{"formula": "trigonal ditantalum nitride", "sg": "P3̄1m", "case": "F at a vacancy trap on the N sublattice, the lowest of the inequivalent N sites", "xc": "r2SCAN+rVV10 on rescaled r2SCAN geometries", "remark": "not checked against measurements; includes the vacancy's move to another kind of site", "log10 of the vacancies per host atom needed to trap half of the F (100 °C)": -12.7, "log10 of the vacancies per host atom needed to trap half of the F (400 °C)": -7.3, "log10 of the vacancies per host atom needed to trap half of the F (800 °C)": -4.8}
{"formula": "gaseous Y(vinyl)Cl2", "case": "name: dichloro(vinyl)yttrium", "xc": "ωB97M-V without VV10//ωB97X-D3(BJ)", "dipole moment [D]": 3.12}
{"formula": "AlI* and CH₃CH(CH₂)CH₃* formation from Al(CH₃CH(CH₂)CH₃)I* on the Al₃Sc(111) surface terminated by aluminum and scandium", "xc": "optB88-vdW//rev-vdW-DF2", "remark": "this method puts whole depositions too far uphill", "reaction energy (each species adsorbed separately) [eV]": 0.51}
{"formula": "gas-phase reaction [AgEt]2 → 2 AgEt", "xc": "a collision-limit estimate on r2SCAN-D4//PBE0-D3(BJ)", "remark": "not checked against measurements", "log10 of an upper bound on the high-pressure rate constant in s⁻¹ (200 °C)": 8.3, "log10 of an upper bound on the high-pressure rate constant in s⁻¹ (300 °C)": 9.9, "log10 of an upper bound on the high-pressure rate constant in s⁻¹ (400 °C)": 11.0}
{"formula": "carbon diffusion toward the stepped Ir(211) surface from below", "case": "1.4 C atoms/nm², from its most stable site 2.15 to 4.3 Å deep to that up to 2.15 Å deep", "xc": "r2SCAN+rVV10 on rescaled rev-vdW-DF2 geometries", "overall barrier (without zero-point energy) [eV]": 1.48}
{"formula": "TiN(111), with a full layer of O in the places of the next N, and H on one O in three", "case": "B atom (bonded to 3 F, and to O of the surface) of intact adsorbed BF3, coverage 1.08 per nm²", "xc": "PBEsol ΔSCF on r2SCAN+rVV10 geometries", "remark": "its lab check passed, but had no case like this; an idealized termination", "core-level B 1s binding energy (from the Fermi level, calibrated to one measured line) [eV]": 194.02}
{"formula": "bare Ru(0001)", "case": "reaction Ru(tmm)(CO)3 → Ru(tmm)(CO)2* + CO* (Ru(tmm)(CO)3 = tricarbonyl(trimethylenemethane)ruthenium) at a full inhibitor layer of N,N-dimethylaniline (bound by PhNMe2 → C8H10N* + ½ H2; 1.9 per nm²), 1.57 nm² cell, gas at 10 Pa", "xc": "transition-state theory on optB88-vdW//r2SCAN+rVV10", "remark": "not checked against measurements; from a constrained structure, not a true saddle; the inhibitors move aside, over an unknown barrier; the top may be a constrained point on the way into the layer; with estimated vibrations", "Arrhenius activation energy of the reaction from the adsorbed state (250 °C) [eV]": 1.36, "log10 of the rate constant of the reaction from the adsorbed state in s⁻¹ (250 °C)": -0.6, "log10 of the reverse rate constant in s⁻¹ (250 °C)": -4.1, "log10 of the reaction probability per collision (250 °C)": -12.8}
{"formula": "the gas-phase reaction Ta(NEtMe)5 + NH3 → Ta(NH2)(NEtMe)4 + HNEtMe", "xc": "ωB97M-V//PBE0-D3(BJ)", "remark": "not checked against measurements", "reaction enthalpy at 298 K [kJ/mol]": -5.2, "Gibbs energy of reaction at 298 K and 1 bar [kJ/mol]": -22, "Gibbs energy of reaction at 500 K and 1 bar [kJ/mol]": -32, "Gibbs energy of reaction at 700 K and 1 bar [kJ/mol]": -43}
{"formula": "Si–N bond cleavage in the silicon nitride cluster model Si(NHSiH₃)₂(OH)-NHSiH₃ by HF with HCl in aqueous solution", "case": "3 further explicit waters, etchant at 1 mol/L, its parts already together, an alternative to the lowest path found, associative path", "xc": "ωB97M-V/SMD//B3LYP-D4", "remark": "this method missed its lab check; ωB97M-V's Si-N barriers are far below those from measured etch rates", "Gibbs energy barrier at 25 °C (largest rise from the reactants or any minimum reached first) [kJ/mol]": 27.8}
{"formula": "homogeneous gas reaction Ga(CH₃)₃ + H → Ga(CH₂)(CH₃)₂ + H₂ (abstraction by H)", "xc": "ωB97M-V//ωB97X-D3(BJ)", "reaction enthalpy at 298 K [kJ/mol]": -16.0, "Gibbs energy of reaction at 100 °C and 1 bar [kJ/mol]": -25.0, "Gibbs energy of reaction at 200 °C and 1 bar [kJ/mol]": -28.1, "Gibbs energy of reaction at 300 °C and 1 bar [kJ/mol]": -31.2, "Gibbs energy of reaction at 400 °C and 1 bar [kJ/mol]": -34.5}
{"formula": "SiMe2Cl2 adsorbed on hydroxylated monoclinic HfO2(-111), with 2.3 terminal OH and 2.3 bridging OH per nm²", "case": "coverage 0.76 per nm², reacted: split into SiC2H6Cl (on Hf and O) and Cl (on Hf), 1 Si-Cl bond opened", "xc": "r2SCAN+rVV10", "remark": "not checked against measurements; other products may be lower", "reactive adsorption energy from the gas (negative if exothermic) [eV]": -2.30}
{"formula": "hydroxylated α-cristobalite SiO₂(101) (single silanols, 4.9 OH/nm²)", "case": "N atom (in Cl2H3HfN2; bonded to 2 H, N and Hf) of the adsorbed product of the step O-HfCl3* + N2H4 → O-HfCl2(NHNH2)* + HCl (earlier: HfCl4 binds at O-H and loses Cl as HCl), coverage 0.61 per nm²", "xc": "r2SCAN ΔSCF on r2SCAN+rVV10 geometries", "remark": "not checked against measurements; the product may have lower forms", "core-level N 1s binding-energy shift (relative to N bonded to 2 H and N in gaseous N2H4) [eV]": 0.69, "initial-state part of the N 1s shift (relative to N bonded to 2 H and N in gaseous N2H4) [eV]": 2.18, "final-state (screening) part of the N 1s shift (relative to N bonded to 2 H and N in gaseous N2H4) [eV]": -1.49}
{"formula": "substitutional S on one Si site 2.7 Å below the Si-terminated IrSi(011) surface", "case": "axes b < a < c", "xc": "r2SCAN+rVV10 on rescaled rev-vdW-DF2 geometries", "remark": "the same calculation in rev-vdW-DF2 missed its lab check on pure metals; reference state: a whole plane shifted sideways, so it may depend on the slab's size", "segregation energy (from the like site 4.5 Å deep, negative if this site is favored) [eV]": 0.47}
{"formula": "ZrP2", "sg": "Pnma", "case": "r2SCAN structure, axes b < a < c", "xc": "r2SCAN + spin-orbit coupling + Boltzmann transport with a constant relaxation time", "remark": "the same calculation in r2SCAN missed its lab check on Hall coefficients for a constant mean free path; the mean Hall coefficient's sign depends on the scattering that is assumed; so anisotropic that a polycrystal's value can lie far from the mean", "ordinary weak-field Hall coefficient at 295 K (negative if electron-like) (field along a) [×10⁻¹⁰ m³/C]": 25.3, "ordinary weak-field Hall coefficient at 295 K (negative if electron-like) (field along b) [×10⁻¹⁰ m³/C]": -27.1, "ordinary weak-field Hall coefficient at 295 K (negative if electron-like) (field along c) [×10⁻¹⁰ m³/C]": 5.09, "ordinary weak-field Hall coefficient at 295 K (negative if electron-like) (averaged over directions) [×10⁻¹⁰ m³/C]": 1.11}
{"formula": "an antiparallel bilayer of PtS2 on H-MoTe2 midway between AbA BaC and AbA CbA stacking", "case": "sites lettered from the bottom, anions in capitals, strained to a common lattice", "xc": "r2SCAN+rVV10", "remark": "not checked against measurements", "energy relative to AbA BaC stacking [meV per unit cell]": 24.36, "interlayer spacing between the facing atomic planes [Å]": 3.374, "electrostatic potential step (vacuum above minus below) [mV]": -249.0}
{"formula": "cubic titanium carbide", "sg": "Fm3̄m", "case": "Ni dissolved, rich limits set by the pure elements or spontaneous vacancies, ignoring other compounds", "xc": "r2SCAN", "remark": "this method missed its lab check", "equilibrium activation energy of diffusion by C vacancies, from its most stable site (Ti-rich) [eV]": 2.15, "equilibrium activation energy of diffusion by C vacancies, from its most stable site (C-rich) [eV]": 3.82}
{"formula": "cubic MoAl₁₂", "sg": "Im3̄", "xc": "rev-vdW-DF2", "volume [Å³ per atom]": 16.7}
{"formula": "Pt3Ge", "sg": "I4/mcm", "case": "r2SCAN structure", "xc": "r2SCAN", "remark": "the lattice has imaginary phonons at 295 K in one or more functionals", "product ρλ of resistivity and mean free path (constant mean free path, along a) [×10⁻¹⁶ Ω m²]": 56.1, "product ρλ of resistivity and mean free path (constant mean free path, along c) [×10⁻¹⁶ Ω m²]": 61.0, "product ρλ of resistivity and mean free path (constant mean free path, from the conductivity's mean over directions) [×10⁻¹⁶ Ω m²]": 57.6}
{"formula": "cubic PdAl", "sg": "P2₁3", "case": "Al vacancy (V_Al)", "xc": "PBEsol", "remark": "the same calculation in r2SCAN missed its lab check on diffusion in compounds", "migration barrier [eV]": 1.03, "activation energy of diffusion, formation plus migration (stoichiometric crystal at 300 °C) [eV]": 2.98}
{"formula": "Ge–H bond-breaking reaction of Ge(GeH₃)₂(SiH₃)–H, a cluster model for SiGe, with HF₂⁻(aq)", "case": "3 further explicit waters, etchant at 1 mol/L, direct path with no adduct", "xc": "r2SCAN-D4/SMD//B3LYP-D4", "remark": "this method missed its lab check", "Gibbs energy of the reactant complex relative to the separated reactants (25 °C) [kJ/mol]": 26.1, "Gibbs energy of the transition state relative to the separated reactants (Ge-F forms, Ge-H breaks and H transfer, 25 °C) [kJ/mol]": 122.6, "Gibbs energy of the product complex relative to the separated reactants (25 °C) [kJ/mol]": 28.2}
{"formula": "gas-phase dissociation AlMe2(CH2SiMe3)⁻ → AlMe(CH2SiMe3)⁻ + CH3", "xc": "ωB97M-V//ωB97X-D3(BJ)", "remark": "not checked against measurements; the ion is at best metastable", "dissociation energy at 0 K [eV]": 2.51}
{"formula": "cubic Li₂PtIn", "sg": "F4̄3m", "case": "r2SCAN structure", "xc": "HSE06", "ballistic conductance per area (across the (001) plane) [×10¹⁵ S/m²]": 0.829, "ballistic conductance per area (across the (110) plane) [×10¹⁵ S/m²]": 0.788, "ballistic conductance per area (across the (111) plane) [×10¹⁵ S/m²]": 0.799}
{"formula": "gas-phase reaction Zr(OMe)3(OEt) → ZrH(OMe)3 + MeCHO", "xc": "CCSD(T)//ωB97M-V", "remark": "not checked against measurements; the saddle lies below the separated products", "activation enthalpy at 298 K (one step) [kJ/mol]": 204.7}
{"formula": "clean Mo(110) surface", "case": "N atom (bonded to 3 C, and to Mo of the surface) of intact adsorbed NEt3, coverage 0.89 per nm²", "xc": "RPBE ΔSCF on r2SCAN+rVV10 geometries", "remark": "its lab check passed, but had no case like this", "core-level N 1s binding energy (from the Fermi level, calibrated to one measured line) [eV]": 400.12}